{"compound": "V_Si near the SiO2/Si(001) interface, model 3", "system": "at a depth of 3.4 Å in the Si from interface 1", "method": "r2SCAN meta-GGA", "remark": "one site in one model; a nearby site is lower; a lower state of another sort isn't counted; includes a wider rearrangement of the stack; the same calculation in HSE06 missed its lab check", "E_t − E_v (0/-1), Si [eV]": 0.60}